DFT results

r2SCAN with spin–orbit coupling predicts that LaCo2 (space group P6/mmm) has a Co orbital magnetic moment (spin quantization axis along c) of 0.056 μ_B and a Co orbital magnetic moment (spin quantization axis along a) of 0.066 μ_B.

r2SCAN meta-GGA gives InHfSbO₆ (space group No. 163) a theoretical direct band gap of 2.93 eV and a theoretical band-gap energy (incl. SOC) of 2.92 eV.

r2SCAN meta-GGA gives Y₃Mg₂Cu₇ (space group No. 166) a ⟨q_Bader⟩(Y) of 1.52 e, a ⟨q_Bader⟩(Mg) of 1.45 e and a ⟨q_Bader⟩(Cu) of -1.06 e.

r2SCAN shifted to the HSE06 gap gives YVRh₂Bi₂ (space group No. 31) a refractive index in the long-wavelength limit of 4.49, an ion-clamped dielectric constant of 20.2, a real part of the complex refractive index at 589 nm of 5.34, a birefringence Δn at long wavelengths of 0.043, a birefringence at a wavelength of 589 nm of 0.559 and an absorption threshold for vertical transitions at α = 1 μm⁻¹ of 1.41 eV.

r2SCAN meta-GGA predicts that the 119Sn Mössbauer spectrum of Hf4SnGe (space group P4/mcc) has an isomer shift (IS) at the Sn site relative to CaSnO₃ or SnO₂ of 1.67 mm/s, a QS(Sn) of -1.38 mm/s, an EFG V_zz (Sn) of 16.7 ×10²¹ V/m² and an EFG asymmetry parameter η at the Sn site of 0.00.

r2SCAN meta-GGA predicts that Nb₂Co₃Pt₄ (space group No. 12) has an E_form of -0.45 eV atom⁻¹.

r2SCAN+rVV10 predicts that C₂₄H₂₄CuN₆O₈S₂ (space group No. 2) has a distance to the convex hull of 250 meV/atom, a cohesive energy E_c of 4.91 eV atom⁻¹ and a density ρ of 1.86 g/cm³.

r2SCAN+rVV10 gives GaBr2 (space group R3c) an n-type DOS effective mass of 6.9 m_e, an effective DOS N_c (T = 300 K) of 4.6e+20 cm⁻³, an E_CB2 − E_CB1 of 0.00 eV, a hole eff. mass of 2.3 m_e, a valence-band density-of-states effective mass of 1.9 m_e and a VB effective density of states at room temperature of 6.4e+19 cm⁻³.